{"formula": "IrCoNi2Al4", "sg": "R-3m, no. 166", "case": "Pd replacing Ir, 1 in every 4 substituted", "xc": "r2SCAN+rVV10", "D(E) averaged from about 0.4 eV below to about 0.4 eV above EF [states/eV per atom]": 0.360, "spin polarization near EF [%]": -16.99, "total spin moment ms of the cell [μB]": 7.095, "largest local spin magnetic moment μ_spin [μB]": 1.283}